First-principles data

Compound  Symmetry  Functional  Atomic volume [A^3/atom]
V₅Mo₃  P4/mmm, tetragonal  r²SCAN  14.0